Simulation summary

formula & case & functional & remark & Arrhenius-form activation energy for release of the gaseous product from the surface at 250 °C [eV] & log10 of the pre-exponential of the product desorption step in s⁻¹ at 250 °C & log10 of the desorption rate constant of the gaseous product in s⁻¹ at 250 °C \\
\hline
amorphous SiO₂ surface with an OH density of 4.1 nm⁻² & reaction [C2H2N3]* + Mo(CO)6 → [C2H2N3]Mo(CO)5* + CO at a full inhibitor layer of 1,2,4-triazole (bound by triazole + OH* → C2H2N3* + H2O; 3.4 per nm²), 1.45 nm² cell, gas at 10 Pa & transition-state theory on r2SCAN+rVV10 & not checked against measurements; one patch of a glass that a learned potential made; the slab has a lower form; with estimated vibrations & 0.10 & 13.5 & 12.6 \\